Computed values

Formula  Space group  Case  Functional  Remark  Log10 of the defect's own diffusion coefficient in cm²/s at 300 °C (along c)
Cu3Al  Pmmn  Cu-Al divacancy, with the a axis shorter than b  r2SCAN + transition-state theory with r2SCAN vibrations  this method missed its lab check on diffusion in compounds; its lowest form is 2 × Cu vacancy plus Cu on Al's site; a lower path may exist  -11.2